Task: estimate the r2SCAN result for Sc substituting for Zn in ZnAl2O4 spinel in Fd-3m (1 in 8).
Answer: lattice constant a 8.127 Å, average of the 4 shortest interatomic distances from the doping site 1.979 Å and relative change in volume per atom 1.809 %

Task: estimate the LDA result for AgFeS2 in I-42d.
Answer: largest atomic spin magnetic moment 3.245 μB

Task: estimate the rVV10 result for InAlSe<sub>3</sub> in R3m.
Answer: single-crystal elastic constant C13 16.62 GPa, single-crystal elastic constant C33 45.54 GPa, single-crystal elastic constant C44 8.15 GPa and isotropic Poisson ratio (VRH) 0.304

Q: What does PET-MAD-S 1.6+D3(BJ) (machine-learned potential) give for an isolated sheet of AlAsSiS in P3m1 (layer count 2)?
A: The cleaving energy is 0.30 J m-2.

Q: What does r2SCAN give for a Li substitutional on Ag (next to 8 Ag and 4 Au) in Au<sub>2</sub>Ag<sub>3</sub> in I4/mmm (1/15 substitution)?
A: The N(E) within ~0.4 eV of E<sub>F</sub> is 0.238 states/eV per atom.

Q: What does HSE06 give for a neutral Mg vacancy (next to 7 Ag and 1 Au) in Mg3AuAg2 in P-3m1 (36-atom cell, from the pure elements) (remark: doubtful: it includes the strain energy of another functional's geometry)?
A: The defect formation enthalpy ΔH<sub>f</sub> is 1.35 eV.

Q: What does PBEsol give for ordered Hg<sub>0.8</sub>Zn<sub>0.2</sub>Se<sub>0.8</sub>Te<sub>0.2</sub> in Imm2?
A: The frequency of the lowest Γ-point optical mode (negative values denote imaginary frequencies) is 18.97 cm⁻¹.

Task: estimate the r2SCAN result for a Cd substitutional on Al (site 2 of 2) in La<sub>12</sub>AgAl<sub>3</sub> in P4/mmm (1/6 substitution).
Answer: energy of substitution 0.30 eV

Q: What does PBEsol give for an As substitutional on Mg in MgGeP<sub>2</sub> in I-42d (1/8 substitution) (remark: doubtful)?
A: The energy of substitution is 2.65 eV.

Q: What does HSE06 give for a Zn substitutional on Ni in Mg<sub>4</sub>NiCu<sub>2</sub> in R-3m (1/4 substitution)?
A: The N(E) within ~0.4 eV of E<sub>F</sub> is 0.295 states/eV per atom.

Q: What does vdW-DF3-opt2 give for the (10-10) surface of AlSiO3 in P-31m (12.3 Å film) (remark: doubtful: it includes the strain energy of another functional's geometry)?
A: The E<sub>surf</sub> is 1.58 J m-2.

Task: estimate the r2SCAN result for a Te substitutional on S (site 5 of 6) in Cd<sub>3</sub>HgZn<sub>2</sub>S<sub>6</sub> in P3m1 (1/18 substitution).
Answer: lattice constant a 4.063 Å, length of lattice vector c 20.07 Å, average of the 4 shortest interatomic distances from the doping site 2.677 Å and relative change in volume per atom 1.990 %